crystal & symmetry & theory & remark & D(E) averaged from about 0.2 eV below to about 0.2 eV above E$_{F}$ [states/eV per atom] \\
\hline
CdGe$_{4}$Se$_{2}$Te$_{3}$ & I4mm, #107 & GGA-PBE & doubtful & 0.147 \\